Simulation summary

Crystal & Symmetry & Method & Share of the strongest infrared line between 770 and 1250 cm⁻¹ in the strength of all [%] & Strength of the strongest infrared line between 770 and 1250 cm⁻¹ [km/mol per formula unit] & Strength per volume of all the infrared lines between 770 and 1250 cm⁻¹ [km/mol per Å³] \\
\hline
MgAlBO4 & Pnma & r²SCAN & 16 & 858 & 38.47 \\